- post-aragonite SrCO3: MS-PBEl hole mass (harmonic mean over directions) 1.794 m_e, energy relative to the R3m structure 78.21 meV/atom
- LuOH (space group R-3m): DFT-LDA hole mass (harmonic mean over directions) 0.736 m_e
- Tl3GaO4Cl4 (space group Fmm2): rVV10 hole mass (harmonic mean over directions) 1.723 m_e, shear modulus (Hill average) 16.68 GPa, Young's modulus (Hill average) 42.68 GPa, highest zone-centre vibration of the computed cell 577.7 cm⁻¹, energy of mixing from TlOCl and GaOCl in the Pmmn structure 22.87 meV/atom, Poisson's ratio (Hill average) 0.280
- Na2TeBr6 (space group Fm-3m): rSCAN hole mass (harmonic mean over directions) 1.409 m_e
- CsYCdI6 (space group P312): HSE06 hybrid DFT (remark: doubtful) hole mass (harmonic mean over directions) 2.189 m_e
- vacancy-ordered double perovskite Cs2TeCl6: r2SCAN meta-GGA hole mass (harmonic mean over directions) 2.271 m_e
- HgMg3SeTe3 (space group Amm2): DFT (PBEsol) hole mass (harmonic mean over directions) 0.276 m_e, shear modulus (Hill average) 12.63 GPa, Young's modulus (Hill average) 34.22 GPa, highest zone-centre vibration of the computed cell 287.3 cm⁻¹, Poisson's ratio (Hill average) 0.355, longitudinal speed of sound in a polycrystal 3.414 km/s
- AcGaF6 (space group R-3m): TASK (remark: doubtful) hole mass (harmonic mean over directions) 2.720 m_e
- Hg2PI2 (space group P-1): DFT-LDA hole mass (harmonic mean over directions) 0.793 m_e
- LiYPtSi (space group F-43m): AM05 hole mass (harmonic mean over directions) 0.288 m_e, elastic constant C11 167.2 GPa, elastic constant C12 91.95 GPa
- Al7P2As3Sb2 (space group R3m): DFT (PBEsol) hole mass (harmonic mean over directions) 0.272 m_e, shear modulus (Hill average) 36.97 GPa, Young's modulus (Hill average) 93.99 GPa, elastic constant C11 124.0 GPa, elastic constant C12 42.92 GPa
- InAlO3 (space group R3c): MVS (remark: doubtful) hole mass (harmonic mean over directions) 3.082 m_e
- Pb2Cd2S3Te (space group Pm): vdW-DF3-opt1 hole mass (harmonic mean over directions) 0.522 m_e
- SnGe2SiO8 (space group Cmmm): DFT-LDA hole mass (harmonic mean over directions) 1.371 m_e
- Mg5SSeTe3 (space group R3m): DFT (PBEsol) hole mass (harmonic mean over directions) 0.457 m_e, shear modulus (Hill average) 13.01 GPa, Young's modulus (Hill average) 35.25 GPa, elastic constant C11 61.68 GPa, elastic constant C12 30.82 GPa
- MgZnSe2 (space group R3m): DFT-LDA hole mass (harmonic mean over directions) 0.294 m_e
- Cd2Zn4TeSSe4 (space group P1): DFT (PBEsol) hole mass (harmonic mean over directions) 0.208 m_e, shear modulus (Hill average) 23.23 GPa, Young's modulus (Hill average) 61.60 GPa, highest zone-centre vibration of the computed cell 286.8 cm⁻¹, energy of mixing from CdZn2SSe2 and CdZn2TeSe2 in the Cm structure 6.524 meV/atom, Poisson's ratio (Hill average) 0.326
- RbNaCaH4 (space group I4mm): DFT (PBEsol) hole mass (harmonic mean over directions) 1.829 m_e
- NaZnP (space group P-6m2): AM05 hole mass (harmonic mean over directions) 0.255 m_e
- BaGeS2 (space group Pm): r2SCAN meta-GGA hole mass (harmonic mean over directions) 1.260 m_e
- AgMnAlTe3 (space group Cm): r2SCAN meta-GGA (remark: not the ground state; doubtful) hole mass (harmonic mean over directions) 0.290 m_e
- MgSn3O4 (space group Amm2): r2SCAN meta-GGA hole mass (harmonic mean over directions) 0.774 m_e
- YScIn2N4 (space group C2/m): SOGGA (remark: doubtful) hole mass (harmonic mean over directions) 0.406 m_e
- Mg3Zn2S4Te (space group P1): DFT (PBEsol) hole mass (harmonic mean over directions) 0.559 m_e, shear modulus (Hill average) 20.68 GPa, Young's modulus (Hill average) 55.55 GPa, highest zone-centre vibration of the computed cell 347.9 cm⁻¹, energy of mixing from Zn5S4Te and Mg5S4Te in the I-4 structure 18.27 meV/atom, Poisson's ratio (Hill average) 0.343
- Ba2ZnF6 (space group P-3m1): r2SCAN meta-GGA (remark: doubtful) hole mass (harmonic mean over directions) 3.511 m_e
- Sc2Hf2O7 (space group C2/m): DFT (PBEsol) hole mass (harmonic mean over directions) 1.875 m_e
- Na2CaSbH (space group P4/mmm): r2SCAN meta-GGA (remark: doubtful) hole mass (harmonic mean over directions) 0.469 m_e
- BaRaTe6 (space group P-4): PBEsol+SOC hole mass (harmonic mean over directions) 0.465 m_e, shear modulus (Hill average) 20.37 GPa, Young's modulus (Hill average) 50.18 GPa, highest zone-centre vibration of the computed cell 142.5 cm⁻¹, energy of mixing from RaTe3 and BaTe3 in the P-421m structure 0.289 meV/atom, Poisson's ratio (Hill average) 0.232
- CsNaI2 (space group P4/nmm): r2SCAN meta-GGA hole mass (harmonic mean over directions) 0.953 m_e
- Ga5P3As2 (space group Imm2): MVS hole mass (harmonic mean over directions) 0.277 m_e
- Ag2GaAlSe4 (space group I-42m): r2SCAN+D4+SOC hole mass (harmonic mean over directions) 0.278 m_e
- Ba2Ga4Te3Se5 (space group Pm): DFT (PBEsol) hole mass (harmonic mean over directions) 0.718 m_e, shear modulus (Hill average) 15.40 GPa, Young's modulus (Hill average) 38.94 GPa, highest zone-centre vibration of the computed cell 264.9 cm⁻¹, energy of mixing from BaGa2Te4 and BaGa2Se4 in the Cccm structure 10.72 meV/atom, Poisson's ratio (Hill average) 0.265